Calculated properties

According to ωB97X-D3(BJ), the pre-reactive complex for gas-phase ligand exchange between ZrF4 and AlH(CH3)2 to form ZrHF3 and Al(CH3)2F (in the singlet electronic state) has a Zr-F distance (bond that the reaction breaks) of 2.13 Å, a Zr-F Mayer bond order (bond that the reaction breaks) of 0.38, a Al-H distance (bond that the reaction breaks) of 1.58 Å, a Al-H Mayer bond order (bond that the reaction breaks) of 0.96, a Zr-H distance (bond that the reaction forms) of 4.04 Å and a Zr-H Mayer bond order (bond that the reaction forms) of 0.00.
At the PBEsol ΔSCF on r2SCAN+rVV10 geometries level, a C atom (bonded to 3 H and C) of intact adsorbed BuSH on pristine Rh(111) (adsorbate coverage of 1.01 per nm²) (remark: not checked against measurements; at best metastable, as a reacted form is lower) shows a core-level C 1s binding-energy shift (relative to C bonded to 3 H and C in gaseous BuSH, after adding the adsorbate-free surface's work function) of -1.13 eV.
According to r²SCAN, an In atom (neighbours O at 2.13, 2.17, 2.18, 2.26, 2.26 and 2.38 Å; nearest metal Ga at 3.31 Å; 4.84 Å from the defect) at an O vacancy holding one H (charge 0; as H on metal; the missing O was bonded to 1 In and 2 Ga; nearest metals Ga at 1.6 Å, Ga at 1.7 Å, In at 2.9 Å, Ga at 3.1 Å and Ga at 3.2 Å) in amorphous In-Ga oxide (In:Ga = 1:2) (remark: a learned potential made the glass; this form is never the stable one in HSE06) has a net s spin on the atom (in its PAW sphere) of 0.003 electrons, a net p spin on the atom (in its PAW sphere) of 0.002 electrons and a net d spin on the atom (in its PAW sphere) of 0.001 electrons.
At the r²SCAN level, a free-standing 1.93 nm thick (001) film of Al3Ti [I4/mmm] (D022 structure, 9 atomic layers, both faces Al-terminated) (remark: not checked against measurements) shows an excess energy over the bulk crystal (0 K, surplus atoms referred to Al metal) of 0.135 eV/atom and an excess energy per nominal surface area (0 K, surplus atoms referred to Al metal) of 1.34 J/m².
According to r2SCAN + T-matrix and Boltzmann transport, O_i in zinc-blende AlP (N_defect = 1E+20 cm-3, zero defect charge) (remark: this method missed its lab check; may not be converged in the phonon mesh; rough, as an atom is too loosely held to be harmonic; its structure depends on the supercell's size) has a lattice thermal conductivity at 200 K of 83.5 W/(m K), a lattice thermal conductivity at 400 K of 46.2 W/(m K) and a lattice thermal conductivity at 600 K of 31.8 W/(m K).
According to harmonic transition-state theory on RPBE//rev-vdW-DF2, the reaction Ru(C2H5)Cp(CO)2* → Ru(C2H4)Cp(CO)2* + H* on Ru(10-11) (remark: a ligand is bound by another atom than usual) has a log10 of the backward rate constant in s⁻¹ (300 °C, per site at unit coverages) of -9.1.
At the r2SCAN-D4//ωB97X-D3(BJ) level, the gas-phase dissociative ionization e⁻ + OsOF4 → OsF4⁺ + O + 2 e⁻ (remark: not checked against measurements; a ground state's spin is unsure) shows a thermochemical threshold energy at 0 K of 15.88 eV.
At the PBEsol + Kubo-Greenwood level, randomly distributed substitutional Al on Mo sites in Mo2N [I41/amd] (c = 12.0/100 per lattice site, or 18% relative to Mo sites only, static ions, directional average) (remark: not checked against measurements; the perfect host distorts too; even the perfect host changes shape in PBEsol, so it may not keep this structure) shows a residual resistivity of 137 μΩ cm and a residual resistivity per defect concentration of 11 μΩ cm per % of sites.